Q: What does CCSD(T)//PBE0-D3(BJ) give for the gas-phase reaction Al(iPr-amd)(CH3)2 → Al(iPr-amd)(CH3) + CH3 (iPr-amd: N,N'-diisopropylacetamidinate) (remark: not checked against measurements)?
A: The reaction enthalpy at 298 K is 356.0 kJ/mol.

Task: estimate the PBE0-D3(BJ)//ωB97X-D3(BJ) result for the exchange reaction B(CH3)3(g) + Zn(C2H5)2(g) → B(CH2CH3)(CH3)2(g) + Zn(C2H5)(CH3)(g) (remark: not checked against measurements).
Answer: transition-state enthalpy at 298 K (relative to the separated reactants, singlet path, step 1 of 2) 10.9 kJ/mol

Task: estimate the HSE06 on r2SCAN geometries result for a Ga atom (neighbours O at 1.82, 1.85, 1.90, 1.92 and 2.25 Å; nearest metal Ga at 2.82 Å; 4.59 Å from the defect) at an O vacancy (charge +1; the missing O was bonded to 3 Ga; nearest metals Ga at 1.9 Å, Ga at 2.2 Å, Ga at 2.6 Å, Ga at 2.7 Å and Ga at 2.9 Å) in Ga2O3 with an amorphous structure (remark: a learned potential made the glass; this form is never the stable one in HSE06).
Answer: net s spin on the atom (in its PAW sphere) 0.006 electrons, net p spin on the atom (in its PAW sphere) 0.006 electrons and net d spin on the atom (in its PAW sphere) 0.001 electrons

Task: estimate the rev-vdW-DF2 result for MoCl5 adsorbed on Mo(321) with an O precoverage of 10.8 nm⁻² (1.11 nm² cell) (remark: the layer rearranges into a higher form than its reference, and a lower one may exist; an adsorbed state may be short-lived; it may split as it lands).
Answer: shortest bond from adsorbate Mo to surface Mo 2.52 Å, shortest bond from adsorbate Cl to surface Mo 2.41 Å and longest Mo-Cl bond length within the adsorbate 2.75 Å

Task: estimate the r2SCAN-D4//ωB97X-D3(BJ) result for Br atom elimination from RhCl2Br upon gas-phase electron capture to leave the RhCl2⁻ anion (remark: not checked against measurements; a ground state's spin is unsure).
Answer: thermochemical threshold energy at 0 K -1.29 eV

Q: What does ωB97M-V//ωB97X-D3(BJ) give for gaseous Nb(OMe)2 (name: dimethoxoniobium)?
A: The Nb 5s share of the orbital emptied by vertical ionization is 58 %, the Nb 4d share of the orbital emptied by vertical ionization is 37 % and the root-mean-square radius of the orbital emptied by vertical ionization is 1.8 Å.

Task: estimate the transition-state theory on optB88-vdW//r2SCAN+rVV10 result for RuO4 adsorbed on a full inhibitor layer of hexafluoroacetylacetone (enol) (bound by Hhfac + NH2* → C5HO2F6* + NH3; 1.7 per nm²), less one molecule per cell, on amorphous Si3N4 with 4.3 NH2 and 4.3 NH per nm² (1.16 nm² cell, gas at 10 Pa) (remark: not checked against measurements; one patch of a glass that a learned potential made; the slab has a lower form; with estimated vibrations).
Answer: log10 of the equilibrium fractional coverage by the intact molecule, ignoring reactions (250 °C) -4.0

Q: What does LAK on r2SCAN geometries give for an O atom (bonded to 3 In at 2.12 to 2.21 Å) in In2O3 with an amorphous structure (defect-free, quenched sample 2) (remark: such values missed their lab check; a learned potential made the glass)?
A: The quadrupole coupling C_Q of ¹⁷O is -2.78 MHz.

Task: estimate the HSE06 hybrid DFT result for hexagonal Hf6NiSb2 (space group P-62m) (r2SCAN structure).
Answer: ballistic conductance per area (across the (0001) plane) 0.762 ×10¹⁵ S/m², ballistic conductance per area (across the (10-10) plane) 0.130 ×10¹⁵ S/m², ballistic conductance per area (across the (11-20) plane) 0.129 ×10¹⁵ S/m² and ballistic conductance per area (across the (10-11) plane) 0.671 ×10¹⁵ S/m²

Q: What does r2SCAN+rVV10 give for the reaction O-H* + O-Ru(C5H5)* → (O)2Ru* + CpH (later ligand exchange; following O-H* + RuCp2 → O-Ru(C5H5)* + CpH; the grafted Ru is bonded to one O and one OH of the surface) on non-crystalline SiO2 with 4.1 surface OH per nm² (1.45 nm² cell) (remark: one patch of a glass that a learned potential made)?
A: The H-C distance at the transition state (a bond that the reaction forms) is 1.98 Å, the Ru-O distance at the transition state (a bond that the reaction forms) is 2.10 Å, the O-H distance at the transition state (a bond that the reaction breaks) is 1.50 Å, the Ru-C distance at the transition state (a bond that the reaction breaks, shortest of 5) is 2.10 Å, the Ru-C distance at the transition state (a bond that the reaction breaks, longest of 5) is 2.16 Å and the lower bound on the transition state's imaginary frequency is 737 cm-1.

Q: What does r2SCAN meta-GGA give for an O atom (bonded to 2 In, 1 Ga and 1 Zn at 1.91 to 2.17 Å) in amorphous indium gallium zinc oxide with an atomic ratio of In:Ga:Zn = 2:2:1 (defect-free, quenched sample 7) (remark: such values missed their lab check; a learned potential made the glass)?
A: The quadrupole coupling C_Q of ¹⁷O is 1.21 MHz and the field-gradient asymmetry η is 0.79.

Task: estimate the r2SCAN-D4//ωB97X-D3(BJ) result for the gas-phase dissociative ionization e⁻ + SiH2(iPr) → SiH2⁺ + iPr + 2 e⁻ (remark: not checked against measurements).
Answer: thermochemical threshold energy at 0 K 11.40 eV

Task: estimate the r2SCAN on HSE06 geometries result for germanium on the hafnium site (Ge_Hf) in hafnon (HfSiO4) (charge -1, spin 1/2, about C2v symmetry, nucleus: O with 1 Si at 1.62 Å, 1 Ge at 2.17 Å and 1 Hf at 2.18 Å, 2.17 Å from the atom with the most spin, mean of 2 alike) (remark: this charge is never the stable one).
Answer: quadrupole coupling eQVzz/h of ¹⁷O 3.37 MHz and net spin on the atom (in its Voronoi cell) 0.083 electrons

Task: estimate the RPBE//rev-vdW-DF2 result for the reaction Ti(CH3CH(CH3)O)3(NH2)* → Ti(CH3CH(CH3)O)3* + NH2* on N/Ti-terminated TiN(100) (remark: this method puts whole depositions too far uphill).
Answer: reaction energy (each species adsorbed separately) 0.77 eV

Task: estimate the ωB97X-D3(BJ) result for gaseous O3⁻ (doublet, anion of: ozone).
Answer: O-O bond length 1.330 Å and O-O-O angle 115 degrees

Q: What does scalar-relativistic Hartree-Fock give for an isolated system of one neutral krypton atom and one neutral xenon atom (lowest electronic state found, relative to the separate atoms) (remark: the same calculation in r2SCAN missed its lab check on noble gases' repulsion below 80 eV)?
A: The interaction energy (2.2 Å apart) is 7.972 eV, the interaction energy (2.4 Å apart) is 4.595 eV, the interaction energy (2.6 Å apart) is 2.615 eV, the interaction energy (2.8 Å apart) is 1.471 eV, the interaction energy (3 Å apart) is 0.818 eV and the interaction energy (3.25 Å apart) is 0.388 eV.